DFT (PBE) run on monoclinic TiMo6(100) (space group C2/m, #12), 8.9 Å slab finished: work function φ = 4.03 eV
r2SCAN meta-GGA run on monoclinic ordered MgS0.25Se0.5Te0.25 (space group Cm, #8) finished: a-axis lattice constant = 14.04 Å, unit cell dimension b = 4.245 Å, c = 7.340 Å
r2SCAN meta-GGA run on LiZrNbCu (space group Pmm2), (010) surface, 15.2 Å film finished: density of states within about 0.2 eV of the Fermi energy = 0.853 states/eV per atom
DFT (PBEsol) run on orthorhombic TiNiGeV(100) (space group Pmn21, #31), 6.3 Å slab finished: density of states within about 0.2 eV of the Fermi energy = 1.117 states/eV per atom, near-E_F spin polarization = 17.57 %, largest on-site spin moment = 1.508 Bohr magnetons